First-principles data

- cubic LaAlO3 (Pm-3m): r2SCAN (on a learned potential's structures, which DFT didn't relax again where its forces were small, with any size correction from that potential's own relaxations) migration barrier for interstitial Cu along the easiest path 1.016 eV
- α-Ga2O3 (R-3c), ion: Cu, by: interstitial, directions: 1: r2SCAN+U (on a learned potential's structures, which DFT didn't relax again where its forces were small, with any size correction from that potential's own relaxations) migration barrier for interstitial Cu along the easiest path 1.256 eV